{"compound": "Cl-modified Si(100) (10.2 Cl nm⁻² added to the bare p(2×2) buckled-dimer reconstruction)", "system": "one impact of a neutral 25 eV Ar atom, incident along the normal, aimed at a point 0.1 Å from the middle of the widest gap between the top atoms, on a line that passes 0.29 Å from Cl 1.1 Å below the top and 0.60 Å from Si 3.0 Å below the top, slab at 0 K, depths below the host's highest atom, negative above it", "method": "r2SCAN molecular dynamics", "remark": "one trajectory, not a mean", "gain in potential energy (at 60.1 fs) [eV]": 7.36, "gain in potential energy (at 91.1 fs) [eV]": 12.66, "gain in potential energy (at 164.9 fs) [eV]": 15.36, "gain in potential energy (at 200.9 fs) [eV]": 15.43, "gain in potential energy (at 236.9 fs) [eV]": 13.40, "gain in potential energy (at 308.9 fs) [eV]": 13.11}
{"compound": "pristine platinum (111) surface", "system": "one impact of a neutral 6.8 eV Xe atom, θ_i = 30° from the normal, impact parameters b_1 = 1.38 Å and b_2 = 1.12 Å (both top-layer Pt), T_s = 0 K, depth = 0 at the topmost host atom, negative above", "method": "r2SCAN molecular dynamics", "remark": "one trajectory, not a mean", "gain in potential energy (at 123.2 fs) [eV]": 2.31, "gain in potential energy (at 153.2 fs) [eV]": 2.39, "gain in potential energy (at 212.2 fs) [eV]": 2.17, "gain in potential energy (at 241.1 fs) [eV]": 2.05, "gain in potential energy (at 270.2 fs) [eV]": 1.96, "gain in potential energy (at 328.8 fs) [eV]": 1.26}
{"compound": "bare W(100)", "system": "one impact of a neutral 8 eV He atom, incident along the normal, on a line that passes 1.63 Å from W at the top and 1.06 Å from W 1.5 Å below the top, slab at 0 K, depths below the host's highest atom, negative above it", "method": "r2SCAN molecular dynamics", "remark": "one trajectory, not a mean", "gain in potential energy (at 23.4 fs) [eV]": 6.80, "gain in potential energy (at 26.6 fs) [eV]": 6.26, "gain in potential energy (at 39.5 fs) [eV]": 3.91, "gain in potential energy (at 48.3 fs) [eV]": 1.43, "gain in potential energy (at 52 fs) [eV]": 0.84, "gain in potential energy (at 59.2 fs) [eV]": 0.58}